First-principles data

We ran r2SCAN ΔSCF on r2SCAN+rVV10 geometries on a Cl atom (in ClMoO2; bonded to Mo) of the adsorbed product of the step O-H* + MoO2Cl2 → O-MoO2Cl* + HCl on GaAs(110), with one OH on each top Ga and one H on each top As (coverage 0.74 per nm²) (remark: not checked against measurements; the surface is metastable, as it has a lower form; the product may have lower forms) and found that its ΔBE_initial(Cl 2p3/2) vs. Cl bonded to Mo in MoO₂Cl₂(g) is -0.77 eV.

When a Cl atom (bonded to Si; one of 4 alike) of intact adsorbed Si2Cl6 on uncovered (0001) face of ruthenium (surface concentration Γ = 0.99 nm⁻²) is calculated with r2SCAN ΔSCF on r2SCAN+rVV10 geometries (remark: not checked against measurements; at best metastable, as a reacted form is lower), the initial-state contribution to the Cl 2p3/2 core-level shift relative to Cl bonded to Si in gas-phase Si₂Cl₆, with the work function of the adsorbate-free surface added is 0.97 eV.

When a Cl atom (in Cl3Hf; bonded to Hf) of the adsorbed product of the step HfCl4 → HfCl3* + Cl* on bare W(110) (coverage 0.88 per nm²) is calculated with r2SCAN ΔSCF on r2SCAN+rVV10 geometries (remark: not checked against measurements; the product may have lower forms), the initial-state contribution to the Cl 2p3/2 core-level shift relative to Cl bonded to Hf in gas-phase HfCl₄, with the work function of the adsorbate-free surface added is -0.48 eV.

When a Cl atom (in Cl2MoO; bonded to Mo; Cl-Mo 2.23 Å) of reacted MoOCl4 (split into Cl2MoO (on Si) and 2 × Cl (on Si)) on clean Si(100)-p(2×2) surface with asymmetric dimers (surface concentration Γ = 0.85 nm⁻²) is calculated with r2SCAN ΔSCF on r2SCAN+rVV10 geometries (remark: not checked against measurements; other products may be lower), the ΔBE_initial(Cl 2p3/2) vs. Cl bonded to Mo in MoOCl₄(g) is -0.08 eV.

We ran r2SCAN ΔSCF on r2SCAN+rVV10 geometries on a Cl atom (in ClGe; bonded to Ge) of reacted GeCl4 (split into ClGe (on Ru) and 3 × Cl (on Al and Ru)) on bare RuAl(110) (coverage 1.00 per nm²) (remark: not checked against measurements; other products may be lower) and found that its initial-state contribution to the Cl 2p3/2 core-level shift relative to Cl bonded to Ge in gas-phase GeCl₄, with the work function of the adsorbate-free surface added is -0.75 eV.

When a Cl atom (in ClMoO2; bonded to Mo) of the adsorbed product of the step Si-H* + MoO2Cl2 → Si-MoO2Cl* + HCl on Si₀.₅Ge₀.₅(100)-2×1 with 1 ML of H (one on every dimer atom) (surface concentration Γ = 0.82 nm⁻²) is calculated with r2SCAN ΔSCF on r2SCAN+rVV10 geometries (remark: not checked against measurements; one random arrangement of the alloy; the product may have lower forms), the ΔBE_initial(Cl 2p3/2) vs. Cl bonded to Mo in MoO₂Cl₂(g) is -0.75 eV.

We ran r2SCAN ΔSCF on r2SCAN+rVV10 geometries on a Cl atom (bonded to Al; accepting an H bond from O) of intact adsorbed AlMe2Cl on TiN(111), with a full layer of O in the places of the next N, and H on one O in three (coverage 1.08 per nm²) (remark: not checked against measurements; an idealized termination) and found that its initial-state part of the Cl 2p3/2 shift (relative to Cl bonded to Al in gaseous AlMe2Cl, after adding the adsorbate-free surface's work function) is -1.19 eV.